compound; symmetry; case; method; result
MgCd6ZnSe8; I-4m2, #119; S-on-Se substitution (S_Se) (next to 3 Cd and 1 Mg), 1 out of 16; PBEsol; substitution energy E_sub -0.23 eV
Fe3Al2Ge; P63/mmc, #194; -; HSEsol; net magnetization 1.11 μ_B/atom